| Crystal | Functional | Remark | Standard deviation over samples of the long-range migration barrier from the deepest site, charge +1 [eV] |
|---|---|---|---|
| H_i defect in amorphous In-Ga-Zn oxide, cation ratio In:Ga:Zn = 3:1:2 | DD-PBE0 | a learned potential made the glass; the activation energy is too high, to judge by measurements | 0.15 |
| H_i in amorphous Ga2O3 | DD-PBE0 | a learned potential made the glass; the activation energy is too high, to judge by measurements | 0.19 |